Simulation summary

Crystal; Symmetry; System; Functional; Remark; Formation energy [eV]
Gd3ONSe2; C2/m; neutral Gd vacancy, site 4i at 0.04 0 0.26, Gd-rich; DFT (r2SCAN); -; 9.10
Nb2HfSi2; #127; neutral V_Hf center, Hf-rich; DFT (r2SCAN); -; 3.42
Sc2Sr3O6; #139; neutral V_O center, 4e site (0, 0, 0.3), under O-rich conditions; DFT (r2SCAN); -; 6.19
C14H8Cu2N6O; #15; neutral V_H center, Wyckoff position 8f (0.21, 0.12, 0.8), in the H-rich limit; r²SCAN+rVV10; -; 2.44
Sm4Mg3Co2; P2/m; neutral Co vacancy, Co-rich; DFT (r2SCAN); -; 0.44
RhAgF6; #2; neutral V_F center, 2i site at (0.12, 0.57, 0.28), F-rich conditions; DFT (r2SCAN); -; 2.70
spinel Sc2MnSe4; -; neutral V_Mn center, Mn-rich; DFT (r2SCAN); -; 3.25
Ga4Sb3As; P-43m; neutral Sb vacancy, Sb-rich; r²SCAN+rVV10; -; 3.14
MgHgSe2; R3m; neutral Se vacancy, site 3a at 0 0 0.88, Se-rich; r²SCAN+rVV10; -; 1.80
CaZnSi3O8; P-1; neutral O vacancy, site 2i at 0.27 0.84 0.35, O-rich; DFT (r2SCAN); -; 5.11
orthorhombic AlGdO3; -; neutral V_Gd center, Gd-rich; DFT (r2SCAN); -; 13.55
La4O4Se2S; #38; neutral V_La center, Wyckoff position 2b (0.5, 0, 0.02), in the La-rich limit; DFT (r2SCAN); -; 10.86
Sn2Gd2O7; #227; neutral V_O center, Wyckoff position 48f (0.41, 0.12, 0.12), in the O-rich limit; DFT (r2SCAN); -; 4.38
BiGd3O7; #2; neutral V_Gd center, 2i site at (0.26, 0.48, 0.39), Gd-rich conditions; DFT (r2SCAN); -; 12.00
Au2Nb; #191; neutral V_Au center, Au-rich; DFT (r2SCAN); -; 1.21
CaCuO2; Cmmm; neutral Ca vacancy, Ca-rich; DFT (r2SCAN); Another defect let the crystal relax to a form that is 9 meV per atom lower, so the crystal is unstable at 0 K, and these numbers are for the undistorted form; 6.13
CaB6O10; #14; neutral V_Ca center, Ca-rich; DFT (r2SCAN); -; 12.05
Cu2UO10P2; #12; neutral V_Cu center, Cu-rich; DFT (r2SCAN); -; 3.94
Ir2SmGe2; #129; neutral V_Ge center, Wyckoff position 2b (0.75, 0.25, 0.5), in the Ge-rich limit; DFT (r2SCAN); -; 1.30
In2SbAs; #122; neutral V_In center, In-rich; r²SCAN+rVV10; -; 2.86
orthorhombic YFeO3; Pnma; neutral Y vacancy, Y-rich; r²SCAN+U; -; 12.54
PdCr2Te4; Fd-3m; neutral Cr vacancy, Cr-rich; r²SCAN+rVV10; -; 2.26
Zn7CdSe8; #216; neutral V_Cd center, Cd-rich; DFT (r2SCAN); -; 3.40
Heusler AlHfPd2; -; neutral V_Hf center, Hf-rich; DFT (r2SCAN); -; 0.68
Ga10PdSr3O20; #12; neutral V_Sr center, Wyckoff position 2a at (0, 0, 0), Sr-rich limit; DFT (r2SCAN); -; 9.54
Ir2CuAl4; R-3m; neutral Al vacancy, site 6c at 0 0 0.39, Al-rich; DFT (r2SCAN); -; 2.01
ZrNiGa; P-62m; neutral Ga vacancy, Ga-rich; DFT (r2SCAN); -; 3.05
La2O4; #12; neutral V_O center, 4i site at (0.43, 0, 0.57), O-rich conditions; DFT (r2SCAN); -; 0.74
Cu2Li3O4; #12; neutral V_Li center, 4i site at (0.36, 0, 0.63), Li-rich conditions; DFT (r2SCAN); Another defect let the crystal relax to a form that is 2 meV per atom lower, so the crystal may be unstable, though in a metal so small a gain may come from the sampling of k-points; 2.95
GeSb2Te4; R3m; neutral Ge vacancy, Ge-rich; r²SCAN+rVV10; -; 0.48
CuAu-ordered AlInAs2; #115; neutral V_Al center, Al-rich; r²SCAN+rVV10; -; 4.50
IrAg2Zn3; Cmmm; neutral Zn vacancy, site 4l at 0 0.5 0.24, Zn-rich; DFT (r2SCAN); -; 1.02